Crystal  Case  Theory  Remark  log10 of the rate constant from the adsorbed state in s⁻¹ at 250 °C
a-HfO2 with an OH site density of 6.7 sites/nm²  reaction O-H* + HfCp2Me2 → O-Hf(C5H5)Me2* + CpH (HfCp2Me2 = bis(cyclopentadienyl)dimethylhafnium) at a full inhibitor layer of aniline (bound by aniline + OH* → C6H6N* + H2O; 4.2 per nm²), 1.19 nm² cell, gas at 10 Pa  transition-state theory on HSE06-D3(BJ)//r²SCAN+rVV10  not checked against measurements; from a constrained structure, not a true saddle; one patch of a glass that a learned potential made; with estimated vibrations  -48.5